First-principles data

scalar-relativistic LDA predicts that an isolated Mo⁰–Cd⁰ atom pair (lowest potential curve found, separated-atom asymptote set to zero) (remark: not checked against measurements) has a V(r = 1.4 Å) of 41.42 eV, a V(r = 1.5 Å) of 28.11 eV, a V(r = 1.6 Å) of 18.84 eV, a V(r = 1.8 Å) of 8.372 eV, a V(r = 2 Å) of 3.439 eV and a V(r = 2.2 Å) of 0.977 eV. rev-vdW-DF2 gives the reaction chain-C6* → 2 CCC* on Al-terminated γ-TiAl(110) (chain-C6: a chain of bare carbon atoms) a carbon–carbon distance in the transition structure (bond being broken) of 2.10 Å, a magnitude of the imaginary vibrational wavenumber at the saddle point, slab kept rigid of 400 cm^-1, a net charge on the adsorbate at the saddle point (Bader partitioning) of -5.67 e and a zero-point vibrational energy correction to the forward reaction barrier of -0.06 eV. r2SCAN-D4//PBE0-D3(BJ) gives the gas-phase reaction MoCpH(CO)3 + NH3 → MoCp(NH2)(CO)3 + H2 (remark: not checked against measurements) a reaction enthalpy change, ΔH_rxn (298 K) of 79.4 kJ mol⁻¹. ωB97M-V/SMD//B3LYP-D4 with no outer waters predicts that the neutral complex [NbO(OH)3(H2O)2] in water (distorted octahedron, spin multiplicity 1) has a Wiberg bond order between Nb and the oxo ligand of 1.81, a min. Nb–O(hydroxo) Wiberg bond order (WBO) of 0.74, a highest Wiberg bond index (WBI) between Nb and a hydroxide ligand of 0.82, a WBI_min(Nb–OH2) of 0.17 and a maximum Nb–OH₂ Wiberg bond index of 0.26. r2SCAN gives an O atom (bonded to 2 In and 2 Zn; 3.98 Å from the defect) at an O vacancy (charge +2; the missing O was bonded to 2 In, 1 Ga and 1 Zn; nearest metals Zn at 2.0 Å, In at 2.2 Å, Ga at 2.3 Å, In at 2.6 Å and Zn at 3.1 Å) in amorphous oxide with a metal composition of In:Ga:Zn = 4:2:3 (remark: such values missed their lab check; a learned potential made the glass) a ¹⁷O quadrupolar coupling constant C_Q of -2.65 MHz and an asymmetry parameter η of the electric field gradient tensor of 0.34. RPBE ΔSCF on r2SCAN+rVV10 geometries predicts that a C atom (in C4H10Ga; bonded to 3 H and C; C-C 1.52 Å) of reacted GaEt3 (split into C4H10Ga (on W) and C2H5 (on W)) on uncovered (110) face of tungsten (adsorption density 0.88 nm⁻²) (remark: not checked against measurements; other products may be lower) has a ΔBE (C 1s, adsorbate-free surface WF added) vs. C bonded to 3 H and C in TEGa gas of -0.93 eV. r2SCAN+rVV10 predicts that the reaction H* → H(g) (desorption of a radical) at a surface Al atom on otherwise clean AlAs(110) (a neighbouring As bears nothing, 1.36 nm² cell) has a length of the Al-H bond before it breaks of 1.58 Å. ωB97M-V//ωB97X-D3(BJ) gives the gas-phase dissociation BaCl2⁺ → BaCl + Cl⁺ (remark: not checked against measurements) a ΔE of dissociation at 0 K of 9.17 eV. ωB97X-D3(BJ) gives gaseous NiF(dmamp)⁻ (doublet, anion of: (1-dimethylamino-2-methyl-2-propoxo)fluoronickel) a d(Ni–F) of 1.890 Å, a d(Ni–O) of 1.941 Å, a d(Ni–N) of 2.148 Å, a bond angle ∠(F–Ni–N) of 102 degrees, a bond angle ∠(F–Ni–O) of 172 degrees and a bond angle ∠(N–Ni–O) of 86 degrees. transition-state theory on r2SCAN+rVV10 (no better than guessing on published processes) predicts that the initial uptake of tricarbonyl(trimethylenemethane)ruthenium after the inhibitor butylamine (100 Pa; a layer with a one-molecule gap in each cell wherever it stays) on bare Ru(0001) versus amorphous SiO2 with 4.1 OH per nm² (precursor at 10 Pa) (remark: this method missed its lab check on sticking probabilities; first steps on ideal surfaces, not a film's selectivity; one patch of a glass that a learned potential made; the limits are for a further step that takes 1 s or no time; the reference surface relaxed to a lower form; the slab has a lower form; this approach missed its lab check on selectivity; uptake on Ru(0001) may be too high) has a lower estimate of log10 of the relative uptake rate, Ru(0001) vs. SiO2, at T = 250 °C of 7.3, a lower estimate of log10 of the relative uptake rate, Ru(0001) vs. SiO2, at T = 350 °C of 7.0, a log10(uptake rate on Ru(0001) / uptake rate on SiO2) at 250 °C, upper limit of 8.8 and a log10(uptake rate on Ru(0001) / uptake rate on SiO2) at 350 °C, upper limit of 10.3. r2SCAN+rVV10 gives CH4 adsorbate on a fluorinated m-ZrO2(-111) slab, 18.0 F atoms/nm² (molecular adsorption, coverage 0.75 nm⁻²) (remark: the surface is metastable, as it has a lower form) a distortion energy of the surface on adsorption of 0.01 eV, an adsorbate contribution to the deformation energy of 0.00 eV, an adsorbate-surface interaction energy relative to the deformed fragments of -0.20 eV, a nonlocal dispersion contribution to the adsorption energy of -0.13 eV, a ΔZPE_ads of 0.04 eV and a highest normal-mode wavenumber of the adsorbate in the harmonic approximation of 3154 cm^-1. ωB97M-V//ωB97X-D3(BJ) predicts that gaseous Rh(C2H4)(CO) (name: carbonyl(ethylene)rhodium) (remark: a ground state's spin is unsure) has a change in cation energy upon geometry optimization from the neutral structure of -0.89 eV. r2SCAN + spin-orbit coupling predicts that WTe2 (Pmn21) (r2SCAN structure, axes a < b < c) (remark: without dispersion, so weakly bound layers or chains may lie too far apart; its Fermi surface is small, so slight doping could change this greatly) has a resistivity–mean free path product for transport along a, constant-λ approximation of 252 ×10⁻¹⁶ Ω m², a (ρ₀λ)_b, constant mean free path of 202 ×10⁻¹⁶ Ω m², a c-axis ρ₀λ figure of merit in the constant-mean-free-path approximation of 1320 ×10⁻¹⁶ Ω m² and a ρ×λ figure of merit (constant mean free path, from the isotropic average of the conductivity tensor) of 311 ×10⁻¹⁶ Ω m². LAK on r2SCAN geometries gives an O atom (bonded to 4 Ga; to 3 Ga without the defect; 3.09 Å from the defect) at interstitial H (charge -1; as a hydroxyl; nearest metals Ga at 2.6 Å, Ga at 2.6 Å, Ga at 2.8 Å, Ga at 2.8 Å and Ga at 2.9 Å) in amorphous Ga2O3 (remark: such values missed their lab check; a learned potential made the glass; metals trap two of the electrons, and in HSE06 such forms are almost never as stable as charge +1; the sign means little, as η is near 1) a ¹⁷O quadrupolar coupling constant C_Q of -1.87 MHz. r2SCAN ΔSCF gives an O atom (neighbours Ga at 1.83 Å (which has 4 O), Ga at 1.90 Å (3 O), Zn at 1.93 Å (4 O); 3.5 Å from the defect) at an O vacancy holding one H (charge -1; as H on metal; the missing O was bonded to 2 Ga and 1 Zn; nearest metals Zn at 1.6 Å, Ga at 1.8 Å, Ga at 1.9 Å, Zn at 3.2 Å and In at 3.3 Å) in amorphous InGaZnO4 (remark: not checked against measurements; a learned potential made the glass; it may ionize in a larger cell; metals trap two of the electrons, and in HSE06 such forms are almost never as stable as charge +1; without the cell's charged background, about 0.2 eV higher per unit of positive charge) an O 1s core-level shift (CLS) from the mean O binding energy in the pristine film of -0.21 eV. r2SCAN-D4//ωB97X-D3(BJ) predicts that gaseous CH2ClI (name: chloroiodomethane) (remark: not checked against measurements) has an adiabatic EA (anion relaxes to weakly associated fragments) of 1.35 eV and a vertical photodetachment energy of the anion (loosely associated fragments) of 3.13 eV. ωB97X-D3(BJ) predicts that gaseous ZrCl(OH)3⁺ (doublet, cation of: chlorotrihydroxozirconium) (remark: a structure keeps a stray imaginary mode) has a vibrational zero-point energy of 1.064 eV and a largest harmonic wavenumber of 3921 cm^-1. HSE06-D3(BJ)//r2SCAN+rVV10 gives the reaction Al(CH3)3(g) + H* → Al(CH3)2* + CH4(g) (exchange with a surface group; the two bonds swap partners) at a surface C atom at a step's edge on H-terminated 4H-SiC(0001) with bilayer steps (2.62 nm² surface cell) (remark: not checked against measurements) a ΔE_ads before reaction (negative if bound) of -0.61 eV, an E_rxn (separated products vs. separated reactants) of -0.82 eV, an E(adsorbed products) − E(separated reactants), before desorption of -0.97 eV and an energy needed to release the adsorbed product into the gas phase of 0.15 eV. ωB97M-V//ωB97X-D3(BJ) gives the gas-phase dissociation CF3SF5⁺ (in loosely held pieces) → SF4CF3 + F⁺ (parent molecule: trifluoromethylsulfur pentafluoride) (remark: not checked against measurements) a ΔE of dissociation at 0 K of 11.50 eV. r2SCAN+rVV10 gives the reaction O-H* + Mo(PhEt)2 → O-Mo(PhEt)(PhEt·H)* (Mo(PhEt)2 = bis(ethylbenzene)molybdenum) on amorphous Ta2O5 with 4.7 OH per nm² (1.27 nm² cell) (remark: not checked against measurements; one patch of a glass that a learned potential made; the path runs on past a lower product; the slab has a lower form) a reaction energy before product desorption, relative to the separated reactants of -0.87 eV. r2SCAN+rVV10 gives wurtzite AlN doped with 8.33% Lu on the cation sites (single-domain (0001) epitaxial film, 0% biaxial strain, alloy modeled by one Al44Lu4N48 SQS) (remark: not checked against measurements) a piezoelectric coefficient e33 of 1.71 C m⁻², a piezoelectric coefficient e31 of -0.65 C m⁻², a piezoelectric coefficient e15 of -0.31 C m⁻² and an e31,f of -1.26 C m⁻². r2SCAN with semicore states gives the 90 O atoms in a-Ga-Zn-O (cation ratio Ga:Zn = 1:1) (pristine structure from quench run 1) (remark: such values missed their lab check; a learned potential made the glass) a mean absolute ¹⁷O quadrupolar coupling constant C_Q over all sites of 4.23 MHz, a mean abs(C_Q) of ¹⁷O (55 sites, O–metal CN = 3) of 5.09 MHz and a mean abs(C_Q) of ¹⁷O (33 sites, O–metal CN = 4) of 2.77 MHz. HSE06 predicts that a Mn-on-Hf substitution in monoclinic HfO2 (charge +1, spin 2, about C1 symmetry, nucleus: O with 3 Hf at 2.05 to 2.14 Å, 5.19 Å from the atom with the most spin) (remark: the ground state is unsure) has a smallest-magnitude principal value of the ¹⁷O hyperfine tensor of 0.40 MHz, a principal component of A(¹⁷O) with the second-largest magnitude of 0.53 MHz, an oxygen-17 hyperfine interaction tensor eigenvalue farthest from zero of -10.0 MHz and an A_iso^core(¹⁷O) of 2.90 MHz. scalar-relativistic Hartree-Fock predicts that an isolated Sr⁰–Lu⁰ atom pair (lowest potential curve found, separated-atom asymptote set to zero) (remark: not checked against measurements) has a V(r = 0.35 Å) of 9164.3 eV, a V(r = 0.4 Å) of 6265.9 eV, a V(r = 0.45 Å) of 4419.8 eV, a V(r = 0.5 Å) of 3170.1 eV, a V(r = 0.6 Å) of 1654.8 eV and a V(r = 0.7 Å) of 931.3 eV.